r2SCAN+rVV10 run on hydroxyl-covered MgO(111) with a starting bridging OH coverage of 13.1 nm⁻², after ligand exchange of 6.6 OH per nm² for F, 0.92 nm² surface cell finished: vacuum level offset between the modified and unmodified surfaces (modified minus unmodified), referenced to the bulk-like region of the slab = 1.84 eV
PBEsol on HSE06 geometries run on monoclinic zirconia, Sr–Ta defect pair (SrZr–TaZr), charge 0, spin 1/2, about C1 symmetry, nucleus: Zr with 7 O at 1.98 to 2.47 Å, 2.1 Å from the atom with the most spin (remark: this charge is never the stable one; the isotropic part is numerically unsure by about 3 MHz; the isotropic part lacks core polarization) finished: isotropic hyperfine parameter a for zirconium-91 = 10.0 MHz
rev-vdW-DF2 run on (101) surface of α-cristobalite SiO2 with 4.9 Q³ silanols/nm², band of the O-H stretch of weakly hydrogen-bonded OH bonded to Si (the lower in wavenumber of 2 such; one mode per cell) at the reacting site after the step O-H* + MoCl5 → O-MoCl4* + HCl, cell area 1.6 nm² (remark: such values missed their lab check in r2SCAN+rVV10; the product may have lower forms) finished: band position (harmonic approximation) = 3525 1/cm
HISS run on O vacancy with added 2 H near the interface of SiO2 on relaxed Si0.5Ge0.5(001), 0.0 Å into the a-SiO2 from interface 1 (remark: one site in one model; not checked against measurements) finished: binding energy against dissociation into 2 free H atoms (positive = bound), with charge 0 conserved = 4.59 eV, binding energy relative to 2 free H atoms (positive if bound), Fermi level at the VBM of Si0.5Ge0.5 = 4.59 eV, binding energy vs. 2 free H atoms (bound if > 0), Fermi energy at the centre of the Si0.5Ge0.5 gap = 4.59 eV, binding energy relative to 2 free H atoms (positive if bound), Fermi level at the CBM of Si0.5Ge0.5 = 4.59 eV
HSE06 ΔSCF run on amorphous Al2O3 film on amorphous InGaZnO4, Al atom (bonded to 4 O at 1.75 to 1.82 Å; 1.3 Å from the defect's centre; 0.1 Å into the amorphous InGaZnO4 from the interface) at an O vacancy with added 2 Cl (charge 0; 0.9 Å into the amorphous InGaZnO4 from the interface) in a stack (remark: atoms' shifts narrowly missed their lab check; one small model of the interface; includes a wider rearrangement of the stack; the frozen core made Al's shifts 12% off in test molecules) finished: Al 2p core-level shift (CLS) referenced to the same atom in the defect-free cell = 0.46 eV
HSE06-D3(BJ)//r2SCAN+rVV10 run on hydroxylated wurtzite ZnO(0001) surface with a bridging OH density of 5.6 nm⁻², reaction O-H* + InCp → O-In* + CpH (first ligand exchange), 1.08 nm² surface cell (remark: r2SCAN+rVV10 missed its lab check on barriers; the polar slab has an unscreened field) finished: E_a (relative to the adsorbed state) = 1.38 eV, transition-state energy relative to the separated reactants = -0.13 eV, reverse activation energy from the adsorbed products = 0.40 eV, ΔE‡_overall, largest rise from any state to a subsequent one, desorption step included = 1.48 eV
LAK on r2SCAN geometries run on Ga-Zn-O in the amorphous phase (Ga:Zn at. ratio 2:1), O atom (bonded to 2 Ga and 1 Zn at 1.84 to 1.98 Å), pristine structure from quench run 4 (remark: such values missed their lab check; a learned potential made the glass) finished: ¹⁷O quadrupole coupling constant (C_Q) = -1.96 MHz
rev-vdW-DF2 run on the reaction Ti(N(CH3)2)2(Cp)* → Ti(N(CH3)2)(Cp)* + N(CH3)2* on Si/Ti-terminated C54-TiSi2(131) (axes a < b < c) (remark: this method missed its lab check; no saddle was found on the path) finished: maximum energy along the proposed reaction path, relative to the adsorbed reactant = 0.13 eV
optB86b-vdW on r2SCAN geometries run on vanadium nitride (space group P-6m2, hexagonal), substitutional Na impurity at the vanadium site (Na_{V}), chemical potentials bounded by the elemental phases or spontaneous vacancy formation, competing compounds not considered (remark: not checked against measurements; a structure wasn't relaxed in its final electronic state) finished: heat of solution of bulk sodium at the V-rich limit = 5.38 eV, heat of solution of bulk sodium at the N-rich limit = 2.64 eV
r2SCAN+rVV10 run on F-adsorbed Ru(10-10) (θ = 8.7 F/nm², initially adsorbate-free surface), 0.92 nm² surface cell (remark: from a provisional projection; its electronic state is in doubt; r2SCAN+rVV10's magnetism here may be an artefact) finished: ⟨ICOHP⟩ of intact Ru–Ru back bonds, before modification, surface Ru sites taking up 2 added F = -1.64 eV, average back-bond ICOHP to Ru after surface modification (unbroken bonds, surface Ru with 2 added F) = -1.45 eV
HSE run on gallium phosphide, S–S defect pair (SP–SP), charge +1, spin 1/2, about C2v symmetry, nucleus: P with 4 Ga at 2.35 to 2.39 Å, 2.39 Å from the atom with the most spin, mean of 2 alike (remark: this charge is never the stable one) finished: Voronoi spin population of the atom = 0.067 electrons, s-projected spin magnetization within the atom's PAW sphere = 0.006 electrons, l = 1 component of the spin population in the atom's PAW sphere = 0.028 electrons, d-orbital spin population in the atom's PAW sphere = 0.003 electrons
rev-vdW-DF2 run on pristine Mo(110), band of the antisymmetric deformation of CH3 bonded to three Mo (mixed with the umbrella of CH3 bonded to three Mo; the lower in wavenumber of 2 such; one mode per cell) at the reacting site after the step AlMe2(OiPr) → AlMe(OiPr)* + Me*, cell area 1.1 nm² (remark: such values missed their lab check in r2SCAN+rVV10; the product may have lower forms) finished: band position (harmonic approximation) = 1253 1/cm
r²SCAN run on 4H-silicon carbide (space group P6_3mc, hexagonal), vacancy–H defect pair (V_{C}–H_{i}), at the k site of C, total magnetic moment 1 μ_B for q = 0 and 0 μ_B for q = -1 (remark: such values missed their lab check) finished: emission FWHM at 0 K for hole capture in charge state -1 = 0.40 eV
PBEsol on r2SCAN geometries run on ditungsten carbide (space group P-31m, trigonal), Ir diffusing interstitially (remark: not checked against measurements) finished: migration barrier within the (001) plane = 1.26 eV, 3D migration barrier = 2.55 eV, formation energy of the highest transition state for Ir migration, referenced to bulk Ir = 6.18 eV
HSE run on gallium arsenide, Si–vacancy defect pair (SiAs–VAs), total magnetic moment 0 μB for q = 0 and 1 μB for q = -1 (remark: one charge is never the lowest (negative U)) finished: configuration-coordinate difference ΔQ between the q = 0 and q = -1 equilibrium geometries = 5.45 amu^½ Å, largest atomic displacement between the 0 and -1 charge states = 0.60 angstrom
HSE06 on r2SCAN geometries run on amorphous In-Zn oxide (In:Zn = 5:1), O atom (bonded to 4 In; 3.20 Å from the defect) at an O vacancy holding two H (charge +2; as one H on metal and a hydroxyl; the missing O was bonded to 2 In and 1 Zn; nearest metals Zn at 1.9 Å, In at 2.3 Å, In at 2.5 Å, Zn at 2.7 Å and In at 3.4 Å) (remark: such values missed their lab check; a learned potential made the glass) finished: ¹⁷O quadrupole coupling constant (C_Q) = 2.46 MHz